* Co4Sb4Te3S (P1, No. 1): DFT-PBEsol energy of mixing from CoSbS and CoSbTe in the P21/c structure 43.44 meV/atom
* Co4Sb4TeS3 (P1, No. 1): OFR2 (remark: doubtful: it includes the strain energy of another functional's geometry) energy of mixing from CoSbS and CoSbTe in the P21/c structure 48.22 meV/atom